Simulation summary

formula, space group, functional, bulk modulus B [GPa]
Nb1 O8 Ta1 Y2, No. 5, r²SCAN, 159
Al2 C2 Ti3 V1, No. 156, PET-OMat-S (machine-learned potential), 139
Ni4 Sn1 Y1, No. 65, MACE-MPA-0 (machine-learned potential), 128
Ni2AgSb, Fm-3m, GGA-PBEsol, 156
BaSrCa2Bi2O, I4mm, BLYP, 31
CaRhP, P63/mmc, PET-OMat-S (machine-learned potential), 95
Zr3NiCu2Al3, P-62m, GGA-PBEsol, 138
Ga2 Ni3 W1, No. 123, GGA-PBEsol, 209
Lu1 Na3 O3, No. 221, PET-OMAD-S (machine-learned potential), 85
Cd6 S5 Se1, No. 189, PET-OMat-S+D3(BJ) (machine-learned potential), 73
Bi1 O4 P4 Sb3, No. 1, rVV10, 33
TaNbW10, P-1, SevenNet-0 (machine-learned potential), 282